DFT-r2SCAN predicts that zinc-blende SiC (3C, F-43m) with 3.12% Se substitution on the C sublattice (1.5×10²¹ dopants/cm³) (neutral dopants arranged periodically, cell fixed to the undoped r2SCAN cell) (remark: not checked against measurements) has a change from spin-orbit coupling in the Fermi level's depth in the band (undoped host with as many electrons in rigid bands) of 0.000 eV.
DFT-r2SCAN gives ZnSe (F-43m) with Cu on 6.25% of the Zn sites (1.4×10²¹ cm⁻³) (periodic array of neutral dopants, at the undoped r2SCAN lattice) (remark: not checked against measurements) a change from spin-orbit coupling in the Fermi level's depth in the band (undoped host with as many holes in rigid bands) of 0.102 eV.
DFT-r2SCAN predicts that BP (space group F-43m) doped with S to 2.7×10²¹ cm⁻³ (6.25% substitution of P) (neutral dopants arranged periodically, cell fixed to the undoped r2SCAN cell) (remark: not checked against measurements) has a change from spin-orbit coupling in the Fermi level's depth in the band (undoped host with as many electrons in rigid bands) of 0.000 eV.
DFT-r2SCAN predicts that the P-4m2 phase of GaAlAs2 in which zinc substitutes for 12.5% of the aluminum atoms (1.4×10²¹ dopants per cm³) (atomically ordered alloy, neutral dopants on a regular lattice, r2SCAN cell of the dopant-free crystal) (remark: not checked against measurements) has a change from spin-orbit coupling in the Fermi level's depth in the band (undoped host with as many holes in rigid bands) of 0.094 eV.
r2SCAN on r2SCAN+rVV10 geometries gives I-doped 2H-MoSe2 (P63/mmc) with 2.08% of Se sites substituted (6.7×10²⁰ cm⁻³) (bulk layered structure, superlattice of neutral dopant atoms, dopant-free r2SCAN+rVV10 cell parameters) (remark: not checked against measurements) a change from spin-orbit coupling in the Fermi level's depth in the band (undoped host with as many electrons in rigid bands) of -0.001 eV.
DFT-r2SCAN gives heavily doped GaSb (F-43m) with 3.12% substitution of Ga by Zn ([Zn] = 5.5×10²⁰ cm⁻³) (ordered neutral dopants, lattice constants fixed at pristine r2SCAN+rVV10 values) (remark: not checked against measurements) a change from spin-orbit coupling in the Fermi level's depth in the band (undoped host with as many holes in rigid bands) of 0.173 eV.
DFT-r2SCAN predicts that heavily doped BP (F-43m) with 1.56% substitution of P by S ([S] = 6.7×10²⁰ cm⁻³) (neutral dopants arranged periodically, cell fixed to the undoped r2SCAN cell) (remark: not checked against measurements) has a change from spin-orbit coupling in the Fermi level's depth in the band (undoped host with as many electrons in rigid bands) of 0.000 eV.
DFT-r2SCAN gives heavily doped CdTe (F-43m) with 1.56% substitution of Te by N ([N] = 2.3×10²⁰ cm⁻³) (ordered neutral dopants, lattice constants fixed at pristine r2SCAN+rVV10 values) (remark: not checked against measurements) a change from spin-orbit coupling in the Fermi level's depth in the band (undoped host with as many holes in rigid bands) of 0.075 eV.
DFT-r2SCAN gives Be-doped Ge (Fd-3m, 3.12 at.% substitutional Be, 1.4×10²¹ cm⁻³) (periodic array of neutral dopants, at the undoped r2SCAN lattice, conduction band edge taken at L) (remark: not checked against measurements) a change from spin-orbit coupling in the Fermi level's depth in the band (undoped host with as many holes in rigid bands) of 0.094 eV.
r2SCAN on r2SCAN+rVV10 geometries gives Sb-doped 2H-WSe2 (P63/mmc) with 2.08% of Se sites substituted (6.7×10²⁰ cm⁻³) (bulk layered structure, superlattice of neutral dopant atoms, dopant-free r2SCAN+rVV10 cell parameters) (remark: not checked against measurements) a change from spin-orbit coupling in the Fermi level's depth in the band (undoped host with as many holes in rigid bands) of -0.056 eV.